* atomic oxygen on the Rh monolayer supported on Os(0001) at a strain of -1.3%: PET-MAD (a learned potential) energy of adsorption of oxygen at 1/4 ML surface coverage -2.70 eV, oxygen adsorption energy for the coverage step from 1/4 to 1/2 ML -2.20 eV, differential O chemisorption energy (1/2 → 1 ML) -1.09 eV, surface-normal vibrational wavenumber of O at 1/4 ML 477 cm^-1
* O/Re(0001) at -0.4% strain: the mean of r2SCAN and BEEF-vdW energy of adsorption of oxygen at 1/4 ML surface coverage -3.53 eV, oxygen adsorption energy for the coverage step from 1/4 to 1/2 ML -3.40 eV, differential O chemisorption energy (1/2 → 1 ML) -2.97 eV, work function shift at 1/4 ML coverage 0.16 eV, surface-normal vibrational wavenumber of O at 1/4 ML 548 cm^-1, energy to exchange the top two layers with adsorbed oxygen 0.00 eV per atom
* O/Sc(0001) at +0.7% strain: RPA (GPAW, cutoff ev: 390) energy of adsorption of oxygen at 1/4 ML surface coverage -6.56 eV
* O/Ag(111) at +5% strain: BEEF-vdW (VASP, free layers: 2, k points: 12, layers: 4) energy of adsorption of oxygen at 1/4 ML surface coverage -0.52 eV, oxygen adsorption energy for the coverage step from 1/4 to 1/2 ML 0.38 eV
* oxygen adsorbed on +3%-strained Ru(0001) with a subsurface Rh layer: the mean of r2SCAN and BEEF-vdW energy of adsorption of oxygen at 1/4 ML surface coverage -3.04 eV, oxygen adsorption energy for the coverage step from 1/4 to 1/2 ML -2.53 eV, differential O chemisorption energy (1/2 → 1 ML) -1.96 eV, work function shift at 1/4 ML coverage 0.19 eV, surface-normal vibrational wavenumber of O at 1/4 ML 439 cm^-1, energy to exchange the top two layers with adsorbed oxygen 0.029 eV per atom
* atomic oxygen on the Ag monolayer supported on Au(111) at a strain of +6%: the mean of r2SCAN and BEEF-vdW energy of adsorption of oxygen at 1/4 ML surface coverage -0.76 eV, work function shift at 1/4 ML coverage 1.09 eV, energy to exchange the top two layers with adsorbed oxygen -0.032 eV per atom
* O adlayer on a monolayer Ti film atop Ir on Pd(111) under an imposed strain of +3.4%: the mean of r2SCAN and BEEF-vdW energy of adsorption of oxygen at 1/4 ML surface coverage -6.75 eV, energy to exchange the top two layers with adsorbed oxygen 1.2 eV per atom
* oxygen on a monolayer of Tc on Rh(111) at +5.5% strain: r2SCAN (our DFT code, free layers: 2, k points: 12, layers: 4) energy of adsorption of oxygen at 1/4 ML surface coverage -4.20 eV, oxygen adsorption energy for the coverage step from 1/4 to 1/2 ML -3.81 eV
* O-covered Ti–V–Ti(0001) surface: the mean of r2SCAN and BEEF-vdW energy of adsorption of oxygen at 1/4 ML surface coverage -6.21 eV, oxygen adsorption energy for the coverage step from 1/4 to 1/2 ML -5.70 eV, energy to exchange the top two layers with adsorbed oxygen 0.38 eV per atom
* O/Rh(111) at +4% strain: r2SCAN (VASP, four layers) energy of adsorption of oxygen at 1/4 ML surface coverage -2.33 eV, work function shift at 1/4 ML coverage 0.33 eV
* O/Pd(111) at +10% strain: r2SCAN (our DFT code, four layers) energy of adsorption of oxygen at 1/4 ML surface coverage -1.64 eV, work function shift at 1/4 ML coverage 0.58 eV
* atomic oxygen on the Pd–Pd–Pt(111) surface: r2SCAN (VASP, free layers: 2, k points: 16, layers: 4) energy of adsorption of oxygen at 1/4 ML surface coverage -1.44 eV
* O/W(110) at +2% strain: BEEF-vdW (VASP, free layers: 2, k points: 12, layers: 4) energy of adsorption of oxygen at 1/4 ML surface coverage -4.05 eV, work function shift at 1/4 ML coverage 0.00 eV
* oxygen adsorbed on +4%-strained Os(0001) with a subsurface Pt layer: r2SCAN (our DFT code) energy of adsorption of oxygen at 1/4 ML surface coverage -3.60 eV, work function shift at 1/4 ML coverage -0.24 eV
* oxygen on a monolayer of Ir on Ir on Rh(111) at -3.7% strain: r2SCAN (VASP, free layers: 2, k points: 20, layers: 4) energy of adsorption of oxygen at 1/4 ML surface coverage -1.52 eV
* oxygen adsorbed on -1%-strained Re(0001) with a subsurface Ru layer: the mean of r2SCAN and BEEF-vdW energy of adsorption of oxygen at 1/4 ML surface coverage -3.49 eV, surface-normal vibrational wavenumber of O at 1/4 ML 537 cm^-1, energy to exchange the top two layers with adsorbed oxygen 0.12 eV per atom
* chemisorbed O on 1 ML Al/Ru(0001): r2SCAN (our DFT code, four layers) energy of adsorption of oxygen at 1/4 ML surface coverage -4.67 eV, oxygen adsorption energy for the coverage step from 1/4 to 1/2 ML -4.63 eV, differential O chemisorption energy (1/2 → 1 ML) -4.79 eV, work function shift at 1/4 ML coverage 0.34 eV
* chemisorbed O on 1 ML Co/Os(0001): the mean of r2SCAN and BEEF-vdW energy of adsorption of oxygen at 1/4 ML surface coverage -3.03 eV, surface-normal vibrational wavenumber of O at 1/4 ML 421 cm^-1, energy to exchange the top two layers with adsorbed oxygen 0.45 eV per atom
* oxygen adsorbed on +2%-strained Cu(111) with a subsurface Ni layer: the mean of r2SCAN and BEEF-vdW energy of adsorption of oxygen at 1/4 ML surface coverage -1.68 eV, surface-normal vibrational wavenumber of O at 1/4 ML 453 cm^-1, energy to exchange the top two layers with adsorbed oxygen -0.36 eV per atom
* oxygen on a monolayer of Rh on Cu(111) at +6% strain: the mean of r2SCAN and BEEF-vdW energy of adsorption of oxygen at 1/4 ML surface coverage -2.29 eV, surface-normal vibrational wavenumber of O at 1/4 ML 503 cm^-1, energy to exchange the top two layers with adsorbed oxygen 0.086 eV per atom
* oxygen adsorbed on an Ir bilayer on Pd(111) at a strain of +0.6%: r2SCAN (VASP, free layers: 2, k points: 12, layers: 4) energy of adsorption of oxygen at 1/4 ML surface coverage -1.90 eV
* oxygen on V(110) at +0.5% strain: PET-MAD (a learned potential) energy of adsorption of oxygen at 1/4 ML surface coverage -6.43 eV, oxygen adsorption energy for the coverage step from 1/4 to 1/2 ML -5.74 eV, differential O chemisorption energy (1/2 → 1 ML) -4.79 eV, surface-normal vibrational wavenumber of O at 1/4 ML 532 cm^-1
* atomic oxygen on the Ni monolayer supported on Co(0001) at a strain of +3%: the mean of r2SCAN and BEEF-vdW energy of adsorption of oxygen at 1/4 ML surface coverage -2.26 eV, oxygen adsorption energy for the coverage step from 1/4 to 1/2 ML -1.48 eV, energy to exchange the top two layers with adsorbed oxygen -0.10 eV per atom
* O/Zr(0001) at +1% strain: r2SCAN (VASP, free layers: 3, k points: 12, layers: 7) energy of adsorption of oxygen at 1/4 ML surface coverage -6.33 eV